Y3AgZn2 (P-3m1, no. 164) / DFT-LDA / electronic DOS in a window of about ±0.2 eV centered on the Fermi energy: 1.068 states/eV per atom
PdSn2 (Fm-3m, no. 225), +1.5% uniaxial strain along [001] / HSE06 hybrid DFT (remark: doubtful: the k-mesh, or the interpolation on it, may be too coarse) / electronic DOS in a window of about ±0.2 eV centered on the Fermi energy: 0.325 states/eV per atom / strain energy: 0.098 meV per atom / applied uniaxial stress (σ > 0 for tension): 0.413 GPa
CaZr2Pt2 (I4/mmm) / LDA (VWN) / electronic DOS in a window of about ±0.2 eV centered on the Fermi energy: 0.531 states/eV per atom
W4Nb3 (R-3m), on the lattice of Ta4Nb3 / SCAN / electronic DOS in a window of about ±0.2 eV centered on the Fermi energy: 0.509 states/eV per atom
ZrWIr6 (P-6m2, no. 187), on the lattice of TaWIr6 / HSE06 hybrid DFT / electronic DOS in a window of about ±0.2 eV centered on the Fermi energy: 0.284 states/eV per atom
NbMoGe2 (Imm2, no. 44) / HSE06 hybrid DFT / electronic DOS in a window of about ±0.2 eV centered on the Fermi energy: 0.444 states/eV per atom / average electron speed at the Fermi level: 3.806 10⁵ m/s
AuPt2Sn (P4/mmm, no. 123) / HSE06 hybrid DFT / electronic DOS in a window of about ±0.2 eV centered on the Fermi energy: 0.377 states/eV per atom / average electron speed at the Fermi level: 7.082 10⁵ m/s / modulus of rigidity (Hill average): 30.93 GPa / Young's modulus (Voigt–Reuss–Hill average): 88.00 GPa / elastic stiffness c11: 220.1 GPa / elastic stiffness c12: 179.5 GPa
BaLaGa2O6 (Fm-3m, no. 225) / DFT (PBEsol) / electronic DOS in a window of about ±0.2 eV centered on the Fermi energy: 0.930 states/eV per atom / modulus of rigidity (Hill average): 56.87 GPa / Young's modulus (Voigt–Reuss–Hill average): 153.0 GPa / elastic stiffness c11: 256.7 GPa / elastic stiffness c12: 118.2 GPa / elastic stiffness c44: 49.84 GPa
Mo3W2Al (P4/mmm) / LDA+SOC / electronic DOS in a window of about ±0.2 eV centered on the Fermi energy: 0.938 states/eV per atom
NbZr2TiN2 (Amm2, no. 38), on the lattice of HfZr2TiN2 / HSE06 hybrid DFT / electronic DOS in a window of about ±0.2 eV centered on the Fermi energy: 0.350 states/eV per atom
Zr2Si (I4/mcm), -1.6% biaxial strain in the (001) plane / HSE06 hybrid DFT / electronic DOS in a window of about ±0.2 eV centered on the Fermi energy: 0.384 states/eV per atom / strain energy: 8.659 meV per atom / ⟨σ∥⟩ (tension positive): -4.703 GPa
MgYPdRh (F-43m, no. 216) / DFT-LDA (remark: doubtful: the average over energy may be far from the value at the Fermi level itself, and can even change the other way) / electronic DOS in a window of about ±0.2 eV centered on the Fermi energy: 0.472 states/eV per atom
Pd3Sn (Pmmn), on the lattice of Cu3Sn / optB88-vdW / electronic DOS in a window of about ±0.2 eV centered on the Fermi energy: 0.328 states/eV per atom
AuIn2Sn2Sb (R-3m, no. 166) / DFT-LDA / electronic DOS in a window of about ±0.2 eV centered on the Fermi energy: 0.390 states/eV per atom
MgPd2Ga (P4/mmm, no. 123) / HSE06 hybrid DFT (remark: doubtful: it relaxed to a cell whose proportions differ from the given one's by over 8%) / electronic DOS in a window of about ±0.2 eV centered on the Fermi energy: 0.273 states/eV per atom / average electron speed at the Fermi level: 9.672 10⁵ m/s
FeCoS2 (P-4m2), on the lattice of MnCoS2 / r2SCAN+SOC / electronic DOS in a window of about ±0.2 eV centered on the Fermi energy: 0.404 states/eV per atom
ZrV5 (Cmmm, no. 65) / HSE06 hybrid DFT (remark: doubtful: it relaxed to a cell whose proportions differ from the given one's by over 8%) / electronic DOS in a window of about ±0.2 eV centered on the Fermi energy: 1.220 states/eV per atom
SrPtAs (P-6m2, no. 187) / HSE06 hybrid DFT / electronic DOS in a window of about ±0.2 eV centered on the Fermi energy: 0.391 states/eV per atom / average electron speed at the Fermi level: 7.455 10⁵ m/s
Hf3Ru2Pd (P4/mmm, no. 123) / DFT-LDA / electronic DOS in a window of about ±0.2 eV centered on the Fermi energy: 0.598 states/eV per atom
NbCoNiAl (F-43m), at 1.5 GPa / mBEEF / electronic DOS in a window of about ±0.2 eV centered on the Fermi energy: 0.638 states/eV per atom / average electron speed at the Fermi level: 3.098 10⁵ m/s / spin polarisation near the Fermi level: -49.28 % / highest spin magnetic moment among all atomic sites: 1.455 μB
WNbS2Se2 (P3m1, no. 156) / PBEsol+SOC / electronic DOS in a window of about ±0.2 eV centered on the Fermi energy: 0.480 states/eV per atom
W2IrNi (P4/mmm), on the lattice of W2IrRh / HSE06 hybrid DFT / electronic DOS in a window of about ±0.2 eV centered on the Fermi energy: 0.533 states/eV per atom / average electron speed at the Fermi level: 6.221 10⁵ m/s
RhCu2Al2 (Cm, no. 8) / r2SCAN+rVV10+SOC / electronic DOS in a window of about ±0.2 eV centered on the Fermi energy: 0.305 states/eV per atom
MgRh2Si (Fm-3m, no. 225) / DFT-LDA / electronic DOS in a window of about ±0.2 eV centered on the Fermi energy: 0.341 states/eV per atom / average electron speed at the Fermi level: 4.449 10⁵ m/s
Ca3AlN (Pm-3m, no. 221) / r2SCAN+D3(BJ) / electronic DOS in a window of about ±0.2 eV centered on the Fermi energy: 0.638 states/eV per atom
Ti3WPd2 (Cmmm, no. 65), at 1.5 GPa / HSE06 hybrid DFT / electronic DOS in a window of about ±0.2 eV centered on the Fermi energy: 0.711 states/eV per atom
HfZrCSe (P-6m2, no. 187) / rSCAN / electronic DOS in a window of about ±0.2 eV centered on the Fermi energy: 0.178 states/eV per atom
Cu2Pt3 (P-3m1, no. 164) / AM05 / electronic DOS in a window of about ±0.2 eV centered on the Fermi energy: 1.421 states/eV per atom
L10 VPt, +4.5% biaxial strain in the (100) plane / vdW-DF2 / electronic DOS in a window of about ±0.2 eV centered on the Fermi energy: 1.082 states/eV per atom / average electron speed at the Fermi level: 3.409 10⁵ m/s / strain energy: 74.95 meV per atom / ⟨σ∥⟩ (tension positive): 15.86 GPa
Sn2CuIn (P4/mmm, no. 123) / DFT (PBEsol) / electronic DOS in a window of about ±0.2 eV centered on the Fermi energy: 0.430 states/eV per atom / modulus of rigidity (Hill average): 4.27 GPa / Young's modulus (Voigt–Reuss–Hill average): 12.53 GPa / elastic stiffness c11: 67.06 GPa / elastic stiffness c12: 66.75 GPa / elastic stiffness c13: 58.87 GPa
YAgIn5 (P4/mmm) / PBEsol+SOC / electronic DOS in a window of about ±0.2 eV centered on the Fermi energy: 0.451 states/eV per atom
In2SnSb (R3m, no. 160) / HISS / electronic DOS in a window of about ±0.2 eV centered on the Fermi energy: 0.373 states/eV per atom / average electron speed at the Fermi level: 9.077 10⁵ m/s